Simulation summary

r²SCAN gives tetragonal NbPd14Ag (space group P4/mmm) a shortest Nb–Pd distance of 2.72 Å, a nearest-neighbour Pd–Pd distance of 2.75 Å and a shortest Pd–Ag distance of 2.77 Å.